r2SCAN run on Ge/Ce co-substituted Pca2₁ Hf0.5Zr0.5O2 (Ge on 6.25% of cation sites, Ce on 6.25% of cation sites), at zero stress, one Hf14Zr14Ge2Ce2O64 SQS realization, spatially uniform switching, roles of polar and spacer layers exchanged (remark: not checked against measurements) finished: total energy change on polarization reversal with the dopant configuration frozen = -8.9 meV per formula unit, half the switched polarization along c = 39.5 μC/cm²
PBEsol run on ferroelectric orthorhombic (Pca2_1) ZrO2 with 3.12% uncompensated oxygen vacancies (per O site), (001) film, +2% biaxial strain, Zr32O62 supercell, uniform polarization reversal via the tetragonal phase (remark: not checked against measurements; an electronic state is unsure; the tetragonal structure is distorted) finished: total energy change on polarization reversal with the dopant configuration frozen = 0.2 meV per formula unit
r2SCAN+rVV10 run on polar Pca2₁ Hf0.5Zr0.5O2 with cation-site La and anion-site H fractions of 6.25% and 3.12% respectively, at zero stress, one Hf15Zr15La2O62H2 SQS realization, spatially uniform switching, roles of polar and spacer layers exchanged (remark: not checked against measurements) finished: total energy change on polarization reversal with the dopant configuration frozen = 34.8 meV per formula unit, half the switched polarization along c = 50.2 μC/cm²
PBEsol run on polar orthorhombic (Pca21) Hf0.75Zr0.25O2 with uncompensated vacancies on 6.25% of the O sites, stress-free, one quasi-random Hf24Zr8O60 cell, uniform polarization reversal with the polar and spacer layers swapping roles (remark: not checked against measurements; an electronic state is unsure) finished: total energy change on polarization reversal with the dopant configuration frozen = 19.8 meV per formula unit
PBEsol run on polar Pca2₁ Hf0.5Zr0.5O2 with cation-site Y and anion-site F fractions of 3.12% and 1.56% respectively, at zero stress, one Zr16Hf15YO63F SQS realization, spatially uniform switching, roles of polar and spacer layers exchanged (remark: not checked against measurements) finished: total energy change on polarization reversal with the dopant configuration frozen = 16.1 meV per formula unit, half the switched polarization along c = 52.9 μC/cm²
r2SCAN run on Zn-Mo co-doped wurtzite GaN with 37.5% Zn and 12.5% Mo on the cation sites, zero stress, single Ga24Zn18Mo6N48 SQS, homogeneous polarization switching via the nonpolar h-BN-like phase (remark: not checked against measurements; a structure wasn't relaxed in its final electronic state; a structure has almost no gap, so the k-mesh may be too coarse; an electronic state is unsure) finished: total energy change on polarization reversal with the dopant configuration frozen = 12.6 meV per formula unit
r2SCAN+rVV10 run on polar Pca2₁ phase of ZrO2 with 3.12 cat.% Be and compensating vacancies on 1.56% of O sites, biaxially strained (+2%) (001) film, single Zr31BeO63 SQS, coherent polarization reversal by exchange of the polar and nonpolar spacer layers (remark: not checked against measurements) finished: total energy change on polarization reversal with the dopant configuration frozen = 4.6 meV per formula unit, half the switched polarization along c = 38.5 μC/cm²
r2SCAN run on polar Pca2₁ phase of HfO2 with 12.5 cat.% Al and compensating vacancies on 3.12% of O sites, biaxially strained (0%) (111) film, single Hf28Al4O62 SQS, coherent polarization reversal by exchange of the polar and nonpolar spacer layers (remark: not checked against measurements; a more distorted form of the stress-free polar phase is lower) finished: total energy change on polarization reversal with the dopant configuration frozen = -23.5 meV per formula unit, half the switched polarization along c = 30.0 μC/cm²
r2SCAN+rVV10 run on Ca/Ta co-substituted Pca2₁ Hf0.5Zr0.5O2 (Ca on 3.12% of cation sites, Ta on 6.25% of cation sites), at zero stress, one Zr15Hf14Ta2CaO64 SQS realization, spatially uniform switching, roles of polar and spacer layers exchanged (remark: not checked against measurements) finished: total energy change on polarization reversal with the dopant configuration frozen = 0.5 meV per formula unit, half the switched polarization along c = 54.0 μC/cm²
LDA run on o-ZrO2 (Pca2_1) anion-doped with Se on 3.12% of the anion sublattice, unstressed, Zr32O62Se2 simulation cell, uniform polarization switching through a tetragonal intermediate structure (remark: not checked against measurements; the tetragonal structure is no minimum here, so the path may pass by others) finished: total energy change on polarization reversal with the dopant configuration frozen = 0.0 meV per formula unit, half the switched polarization along c = 64.9 μC/cm²
r2SCAN+rVV10 run on wurtzite ZnO with Be on 25% of the cation sites, (0001) film at -3% biaxial strain, one quasi-random Zn36Be12O48 cell, uniform polarization reversal through the layered hexagonal structure (remark: not checked against measurements) finished: total energy change on polarization reversal with the dopant configuration frozen = -3.5 meV per formula unit, half the switched polarization along c = 104.5 μC/cm²
PBEsol run on o-ZrO2 (Pca2_1) anion-doped with S on 1.56% of the anion sublattice, unstressed, Zr32O63S simulation cell, uniform polarization switching through a tetragonal intermediate structure (remark: not checked against measurements) finished: total energy change on polarization reversal with the dopant configuration frozen = 0.1 meV per formula unit, half the switched polarization along c = 56.9 μC/cm²
r2SCAN+rVV10 run on polar Pca2₁ ZrO2 with cation-site Y and anion-site Cl fractions of 3.12% and 1.56% respectively, at zero stress, one Zr31YO63Cl SQS realization, spatially uniform switching, roles of polar and spacer layers exchanged (remark: not checked against measurements) finished: total energy change on polarization reversal with the dopant configuration frozen = 29.4 meV per formula unit, half the switched polarization along c = 49.6 μC/cm²
r2SCAN+rVV10 run on Ba/Nb co-substituted Pca2₁ HfO2 (Ba on 3.12% of cation sites, Nb on 6.25% of cation sites), at zero stress, one Hf29Nb2BaO64 SQS realization, spatially uniform switching, roles of polar and spacer layers exchanged (remark: not checked against measurements) finished: total energy change on polarization reversal with the dopant configuration frozen = -1.1 meV per formula unit, half the switched polarization along c = 54.1 μC/cm²
r2SCAN run on polar orthorhombic (Pca21) ZrO2 with Sc on 9.38% of the cation sites and V on 9.38% of the cation sites, stress-free, one quasi-random Zr26Sc3V3O64 cell, uniform polarization reversal through the tetragonal structure (remark: not checked against measurements) finished: total energy change on polarization reversal with the dopant configuration frozen = -1.0 meV per formula unit, half the switched polarization along c = 40.7 μC/cm²
r2SCAN run on polar orthorhombic (Pca21) HfO2 with La on 6.25% of the cation sites, compensating vacancies on 1.56% of the O sites and uncompensated vacancies on 3.12% of the O sites, stress-free, one quasi-random Hf30La2O61 cell, uniform polarization reversal with the polar and spacer layers swapping roles (remark: not checked against measurements; an electronic state is unsure) finished: total energy change on polarization reversal with the dopant configuration frozen = 29.0 meV per formula unit
LDA run on Sc/W co-substituted Pca2₁ ZrO2 (Sc on 12.5% of cation sites, W on 6.25% of cation sites), at zero stress, one Zr26Sc4W2O64 SQS realization, spatially uniform switching, roles of polar and spacer layers exchanged (remark: not checked against measurements) finished: total energy change on polarization reversal with the dopant configuration frozen = -2.0 meV per formula unit, half the switched polarization along c = 54.5 μC/cm²
PBEsol run on polar orthorhombic (Pca21) Hf0.5Zr0.5O2 with Ta on 12.5% of the cation sites and N on 6.25% of the anion sites, stress-free, one quasi-random Hf14Zr14Ta4O60N4 cell, uniform polarization reversal with the polar and spacer layers swapping roles (remark: not checked against measurements) finished: total energy change on polarization reversal with the dopant configuration frozen = 42.6 meV per formula unit, half the switched polarization along c = 56.9 μC/cm²